With r²SCAN, we obtain for a substitutional germanium impurity at the nitrogen site in wurtzite GaN (ground-state structure at each charge state q) (remark: not checked against measurements) a relaxation volume (charge -1, Fermi level at the valence band top) of 19.3 Å³, a relaxation volume (charge -1, Fermi level at the conduction band bottom) of 13.6 Å³, a slope of the formation energy with tensile biaxial strain in the (001) plane (charge -1, Fermi level at the valence band top) of -323 meV/% and a slope of the formation energy with tensile strain under uniaxial stress along [100] (charge -1, Fermi level at the valence band top) of -109 meV/%.
Calculations on a substitutional osmium impurity at the indium site in bixbyite In2O3 [Ia-3] (ground-state structure at each charge state q) with HSE (remark: an unsure charge correction; not checked against measurements) yield a relaxation volume (charge +3, Fermi level at the valence band top) of 0.6 Å³ and a relaxation volume (charge +3, Fermi level at the conduction band bottom) of 18.4 Å³.
Calculations on interstitial O next to interstitial O in HfZrO4 [Pc] (an ordered alloy, in its lowest form at each charge) with r²SCAN (remark: not checked against measurements) yield a relaxation volume (charge 0) of 12.3 Å³, a slope of the formation energy with tensile biaxial strain in the (001) plane (charge 0) of -103 meV/% and a slope of the formation energy with tensile strain under uniaxial stress along [100] (charge 0) of -59 meV/%.
With HSEsol, we obtain for a substitutional lanthanum impurity at the hafnium site in hafnon (HfSiO4) (ground-state structure at each charge state q) (remark: not checked against measurements) a relaxation volume (charge -1, Fermi level at the valence band top) of 17.4 Å³, a relaxation volume (charge -1, Fermi level at the conduction band bottom) of 13.8 Å³, a slope of the formation energy with tensile biaxial strain in the (001) plane (charge -1, Fermi level at the valence band top) of -364 meV/% and a slope of the formation energy with tensile strain under uniaxial stress along [100] (charge -1, Fermi level at the valence band top) of -172 meV/%.
With DD-r2SCAN, we obtain for a substitutional oxygen impurity at the carbon site next to a fluorine interstitial defect in 4H-SiC (ground-state structure at each charge state q) (remark: not checked against measurements) a relaxation volume (charge +1, Fermi level at the valence band top) of 9.4 Å³, a relaxation volume (charge +1, Fermi level at the conduction band bottom) of 9.9 Å³, a slope of the formation energy with tensile biaxial strain in the (001) plane (charge +1, Fermi level at the valence band top) of -268 meV/%, a slope of the formation energy with tensile strain under uniaxial stress along [100] (charge +1, Fermi level at the valence band top, minimum over orientations) of -158 meV/% and a slope of the formation energy with tensile strain under uniaxial stress along [100] (charge +1, Fermi level at the valence band top, maximum over orientations) of -5 meV/%.
With GGA-PBEsol, we obtain for a cobalt interstitial defect in InGaZnO4 [P2/m] (ordered cations, minimum-energy point on the diffusion path) (remark: a rival form or path lies close; not checked against measurements) a relaxation volume (charge +2, Fermi level at the valence band top) of 19.4 Å³ and a relaxation volume (charge +2, Fermi level at the conduction band bottom) of 26.0 Å³.
With r²SCAN, we obtain for B bound to a monovacancy in Al [Fm-3m] (B at a site neighboring 5 Al) (remark: rough, from a coarse k-mesh) a relaxation volume of 2.6 Å³.
With r²SCAN, we obtain for a hydrogen interstitial defect in α-CaF2 (ground-state structure at each charge state q) (remark: not checked against measurements) a relaxation volume (charge -1, Fermi level at the valence band top) of 7.9 Å³, a relaxation volume (charge -1, Fermi level at the conduction band bottom) of -2.9 Å³, a slope of the formation energy with tensile biaxial strain in the (001) plane (charge -1, Fermi level at the valence band top) of -63 meV/% and a slope of the formation energy with tensile strain under uniaxial stress along [110] (charge -1, Fermi level at the valence band top) of -17 meV/%.
With DD-r2SCAN, we obtain for a substitutional fluorine impurity at the oxygen site next to the oxygen vacancy in monoclinic Ga2O3 (ground-state structure at each charge state q) (remark: the pair may not be bound; not checked against measurements) a relaxation volume (charge +3, Fermi level at the valence band top) of 4.2 Å³, a relaxation volume (charge +3, Fermi level at the conduction band bottom) of 25.7 Å³, a slope of the formation energy with tensile biaxial strain in the (001) plane (charge +3, Fermi level at the valence band top) of 36 meV/% and a slope of the formation energy with tensile strain under uniaxial stress along [100] (charge +3, Fermi level at the valence band top) of 55 meV/%.
Calculations on a chlorine interstitial defect in TiN [Fm-3m] (another low-energy configuration, substitutional Cl on the N sublattice with the ejected N left off-lattice, Cl with 6 Ti and 10 N neighbors and 0.13 Å from the closest N site of the perfect crystal) with r²SCAN (remark: rough, from a coarse k-mesh) yield a relaxation volume of 23.7 Å³.
Calculations on a sulfur interstitial defect in NiAl [Pm-3m] (other low-energy S site, coordination shell 4 Ni + 2 Al, distance to nearest ideal Al position 1.51 Å) with r²SCAN (remark: rough, from a coarse k-mesh) yield a relaxation volume of 23.3 Å³.
With DD-r2SCAN, we obtain for a substitutional zinc impurity at the lanthanum site next to the lanthanum vacancy in hexagonal La2O3 (in the lowest-lying minimum on its diffusion path) (remark: the pair may not be bound; a rival form or path lies close; not checked against measurements) a relaxation volume (charge -4, Fermi level at the valence band top) of 3.0 Å³ and a relaxation volume (charge -4, Fermi level at the conduction band bottom) of 1.1 Å³.